Calculated properties

* Ag(111) (clean surface), ordered monolayer of the phosphonic acid C6H7O3P (R-PO(OH)2 → RPO3* + H2, R = phenyl), 3.97 molecules per nm², 2 per cell: BEEF-vdW on rev-vdW-DF2 geometries (remark: this kind of calculation missed its lab check; such changes were mostly too negative) change in work function on coating 0.54 eV
* Rh(111) (clean surface), ordered monolayer of the carboxylic acid C12H24O3 (R-COOH → RCOO* + ½ H2, R = 11-hydroxyundecyl), 5.36 molecules per nm², 1 per cell: optB88-vdW on rev-vdW-DF2 geometries (remark: this kind of calculation missed its lab check; such changes were mostly too negative; noisy by about 0.05 eV) change in work function on coating -2.04 eV
* Ni(111) (clean surface), ordered monolayer of the phosphonic acid C6H7O3P (R-PO(OH)2 → RPO3H* + ½ H2, R = phenyl), 4.81 molecules per nm², 2 per cell: rev-vdW-DF2 (remark: this kind of calculation missed its lab check; such changes were mostly too negative) change in work function on coating -1.59 eV
* Re(0001) (clean surface), ordered monolayer of the phosphonic acid C4H11O3P (R-PO(OH)2 → RPO3H* + ½ H2, R = butyl), 5.08 molecules per nm², 1 per cell: optB88-vdW on rev-vdW-DF2 geometries (remark: this kind of calculation missed its lab check; such changes were mostly too negative; noisy by about 0.05 eV) change in work function on coating -2.72 eV
* Pd(111) (clean surface), ordered monolayer of the phosphonic acid C6H7O3P (R-PO(OH)2 → RPO3H* + ½ H2, R = phenyl), 3.81 molecules per nm², 2 per cell: r²SCAN+rVV10 on rev-vdW-DF2 geometries (remark: this kind of calculation missed its lab check; r2SCAN+rVV10's magnetism here may be an artefact; such changes were mostly too negative) change in work function on coating -1.24 eV
* 4H-SiC(0001) with one OH on every top-layer Si atom, ordered monolayer of the aminosilane C16H21NSi (O-H* + R-SiMe2(NMe2) → O-SiMe2R* + HNMe2, R = biphenyl-4-yl), 2.04 molecules per nm², 1 per cell: BEEF-vdW on rev-vdW-DF2 geometries (remark: this kind of calculation missed its lab check; on the hexagonally stacked one of this polytype's two terraces; such changes were mostly too negative; the uncoated slab has two close forms, which differ in work function; the reference surface relaxed to a lower form) change in work function on coating (the step in the vacuum level, with no band bending) -0.46 eV
* pristine GaN(10-10), ordered monolayer of the thiol C11H24OS (R-SH → RS* + H*, R = 11-hydroxyundecyl, H* on a surface anion), 4.06 molecules per nm², 2 per cell: r²SCAN+rVV10 on rev-vdW-DF2 geometries (remark: this kind of calculation missed its lab check; such changes were mostly too negative) change in work function on coating (the step in the vacuum level, with no band bending) -0.94 eV
* Al(111) (clean surface), ordered monolayer of the phosphonic acid C2H7O3P (R-PO(OH)2 → RPO3H* + ½ H2, R = ethyl), 4.84 molecules per nm², 1 per cell: BEEF-vdW on rev-vdW-DF2 geometries (remark: this kind of calculation missed its lab check; such changes were mostly too negative; a thicker slab binds a little more weakly) change in work function on coating -2.06 eV
* Au(111) (clean surface), ordered monolayer of the amine C8H19N (R-NH2 → RNH2*, R = octyl), 3.92 molecules per nm², 2 per cell: optB88-vdW on rev-vdW-DF2 geometries (remark: this kind of calculation missed its lab check; such changes were mostly too negative; noisy by about 0.05 eV; without the herringbone reconstruction; not every molecule is bonded to the surface) change in work function on coating -1.69 eV
* pristine ZrN(100), ordered monolayer of the carboxylic acid C19H38O2 (R-COOH → RCOO* + ½ H2, R = octadecyl), 3.82 molecules per nm², 2 per cell: rev-vdW-DF2 (remark: this kind of calculation missed its lab check; such changes were mostly too negative) change in work function on coating 0.14 eV
* clean rutile SnO2 (110) surface, ordered monolayer of the alcohol C10H5F17O (R-OH → RO* + H*, R = 1H,1H,2H,2H-perfluorodecyl, H* on a surface anion), 1.86 molecules per nm², 2 per cell: BEEF-vdW on rev-vdW-DF2 geometries (remark: this kind of calculation missed its lab check; sensitive to the slab's thickness; such changes were mostly too negative) change in work function on coating (the step in the vacuum level, with no band bending) -0.93 eV
* pristine (001) facet of monoclinic-phase HfO2, ordered monolayer of the alcohol C10H5F17O (R-OH → RO* + H*, R = 1H,1H,2H,2H-perfluorodecyl, H* on a surface anion), 3.79 molecules per nm², 1 per cell: r²SCAN+rVV10 on rev-vdW-DF2 geometries (remark: this kind of calculation missed its lab check; such changes were mostly too negative; the surface may rebuild to a lower form) change in work function on coating (the step in the vacuum level, with no band bending) 0.56 eV
* bare rutile GeO2(110), ordered monolayer of the alcohol C12H26O (R-OH → RO* + H*, R = dodecyl, H* on a surface anion), 4.2 molecules per nm², 3 per cell: BEEF-vdW on rev-vdW-DF2 geometries (remark: this kind of calculation missed its lab check; sensitive to the slab's thickness; such changes were mostly too negative; protons moved, so the layer isn't quite the equation's product) change in work function on coating (the step in the vacuum level, with no band bending) -2.18 eV
* pristine AlN(10-10), ordered monolayer of the amine C18H39N (R-NH2 → RNH2*, R = octadecyl), 4.32 molecules per nm², 2 per cell: r²SCAN+rVV10 on rev-vdW-DF2 geometries (remark: this kind of calculation missed its lab check; such changes were mostly too negative; protons moved, so the layer isn't quite the equation's product) change in work function on coating (the step in the vacuum level, with no band bending) -0.43 eV
* uncoated wurtzite-phase ZnO (10-10), ordered monolayer of the alcohol C10H5F17O (R-OH → RO* + H*, R = 1H,1H,2H,2H-perfluorodecyl, H* on a surface anion), 2.39 molecules per nm², 2 per cell: BEEF-vdW on rev-vdW-DF2 geometries (remark: this kind of calculation missed its lab check; such changes were mostly too negative; protons moved, so the layer isn't quite the equation's product) change in work function on coating (the step in the vacuum level, with no band bending) 0.07 eV
* bare W2N(001) crystallizing in the tetragonal β-Mo2N type, ordered monolayer of the thiol C12H26S (R-SH → RS* + ½ H2, R = dodecyl), 5.46 molecules per nm², 1 per cell: rev-vdW-DF2 (remark: this kind of calculation missed its lab check; such changes were mostly too negative) change in work function on coating -0.89 eV
* clean rutile TiO2 (110) surface, ordered monolayer of the sulfonic acid C10H5F17O3S (R-SO3H → RSO3* + H*, R = 1H,1H,2H,2H-perfluorodecyl, H* on a surface anion), 2.61 molecules per nm², 1 per cell: r²SCAN+rVV10 on rev-vdW-DF2 geometries (remark: this kind of calculation missed its lab check; sensitive to the slab's thickness; such changes were mostly too negative) change in work function on coating (the step in the vacuum level, with no band bending) -0.13 eV
* bare WC(0001), ending in W, ordered monolayer of the thiol C6H6S (R-SH → RS* + ½ H2, R = phenyl), 4.55 molecules per nm², 2 per cell: r²SCAN+rVV10 on rev-vdW-DF2 geometries (remark: this kind of calculation missed its lab check; such changes were mostly too negative) change in work function on coating -2.44 eV
* pristine RuAl(110), ordered monolayer of the alkyne C12H5F17 (R-C≡CH → RCC* + ½ H2, R = 1H,1H,2H,2H-perfluorodecyl), 3.19 molecules per nm², 2 per cell: optB88-vdW on rev-vdW-DF2 geometries (remark: this kind of calculation missed its lab check; r2SCAN+rVV10's magnetism here may be an artefact; such changes were mostly too negative; noisy by about 0.05 eV) change in work function on coating 1.02 eV
* pristine NiAl(110), ordered monolayer of the thiol C6HF5S (R-SH → RS* + ½ H2, R = pentafluorophenyl), 4.33 molecules per nm², 2 per cell: BEEF-vdW on rev-vdW-DF2 geometries (remark: this kind of calculation missed its lab check; such changes were mostly too negative) change in work function on coating 0.24 eV
* Pt(111) (clean surface), ordered monolayer of the sulfonic acid C6H6O3S (R-SO3H → RSO3* + ½ H2, R = phenyl), 3.75 molecules per nm², 1 per cell: rev-vdW-DF2 (remark: this kind of calculation missed its lab check; such changes were mostly too negative; includes a rearrangement of the surface) change in work function on coating -2.74 eV
* Ti(0001) (clean surface), ordered monolayer of the amine C10H6F17N (R-NH2 → RNH2*, R = 1H,1H,2H,2H-perfluorodecyl), 2.25 molecules per nm², 1 per cell: BEEF-vdW on rev-vdW-DF2 geometries (remark: this kind of calculation missed its lab check; r2SCAN+rVV10's magnetism here may be an artefact; such changes were mostly too negative; without spin, though the layer may be magnetic) change in work function on coating -0.96 eV
* Ge(111), with one H on each top Ge atom, ordered monolayer of the alkyne C10H18 (Ge-H* + R-C≡CH → Ge-CH=CHR*, R = octyl), 4.81 molecules per nm², 2 per cell: BEEF-vdW on rev-vdW-DF2 geometries (remark: this kind of calculation missed its lab check; such changes were mostly too negative) change in work function on coating (the step in the vacuum level, with no band bending) -1.07 eV
* pristine RuO2(110), ordered monolayer of the phosphonic acid C8H19O3P (R-PO(OH)2 → RPO3H* + H*, R = octyl, H* on a surface anion), 2.55 molecules per nm², 1 per cell: rev-vdW-DF2 (remark: this kind of calculation missed its lab check; r2SCAN+rVV10's magnetism here may be an artefact; such changes were mostly too negative; without spin, though the layer may be magnetic) change in work function on coating -0.73 eV
* bare monoclinic ZrO2(001), ordered monolayer of the sulfonic acid C4H10O3S (R-SO3H → RSO3* + H*, R = butyl, H* on a surface anion), 2.48 molecules per nm², 2 per cell: BEEF-vdW on rev-vdW-DF2 geometries (remark: this kind of calculation missed its lab check; such changes were mostly too negative; the surface may rebuild to a lower form; includes a rearrangement of the surface) change in work function on coating (the step in the vacuum level, with no band bending) -0.93 eV
* Co(0001) (clean surface), ordered monolayer of the alcohol C12H26O (R-OH → RO* + ½ H2, R = dodecyl), 5.44 molecules per nm², 2 per cell: rev-vdW-DF2 (remark: this kind of calculation missed its lab check; such changes were mostly too negative) change in work function on coating -2.11 eV
* bare CoSi2(111), ending in a Si-Co-Si trilayer, ordered monolayer of the phosphonic acid C6H7O3P (R-PO(OH)2 → RPO3H* + ½ H2, R = phenyl), 3.28 molecules per nm², 2 per cell: rev-vdW-DF2 (remark: this kind of calculation missed its lab check; such changes were mostly too negative; a proton has passed between the heads, so the equation gives their average form) change in work function on coating -1.57 eV
* bare β-Ga2O3(010), ordered monolayer of the amine C8H19N (R-NH2 → RNH2*, R = octyl), 4.37 molecules per nm², 3 per cell: r²SCAN+rVV10 on rev-vdW-DF2 geometries (remark: this kind of calculation missed its lab check; such changes were mostly too negative; includes a rearrangement of the surface) change in work function on coating (the step in the vacuum level, with no band bending) -2.52 eV
* bare tetragonal SrTiO3(001), TiO2-ended, ordered monolayer of the alcohol C8H18O (R-OH → RO* + H*, R = octyl, H* on a surface anion), 4.95 molecules per nm², 3 per cell: rev-vdW-DF2 (remark: this kind of calculation missed its lab check; such changes were mostly too negative) change in work function on coating (the step in the vacuum level, with no band bending) -0.86 eV
* Nb(110) (clean surface), ordered monolayer of the carboxylic acid C9H18O2 (R-COOH → RCOO* + ½ H2, R = octyl), 4.34 molecules per nm², 1 per cell: r²SCAN+rVV10 on rev-vdW-DF2 geometries (remark: this kind of calculation missed its lab check; such changes were mostly too negative; a carboxylate has bent over, and binds through its carbon too) change in work function on coating -1.37 eV
* clean hexagonal La2O3(0001), ordered monolayer of the phosphonic acid C10H6F17O3P (R-PO(OH)2 → RPO3H* + H*, R = 1H,1H,2H,2H-perfluorodecyl, H* on a surface anion), 2.49 molecules per nm², 1 per cell: BEEF-vdW on rev-vdW-DF2 geometries (remark: this kind of calculation missed its lab check; such changes were mostly too negative; protons moved, so the layer isn't quite the equation's product; includes a rearrangement of the surface) change in work function on coating (the step in the vacuum level, with no band bending) -0.18 eV
* bare TiN(100), ordered monolayer of the carboxylic acid C12H22O2 (R-COOH → RCOO* + ½ H2, R = undec-10-enyl), 3.74 molecules per nm², 1 per cell: optB88-vdW on rev-vdW-DF2 geometries (remark: this kind of calculation missed its lab check; such changes were mostly too negative; noisy by about 0.05 eV) change in work function on coating 0.47 eV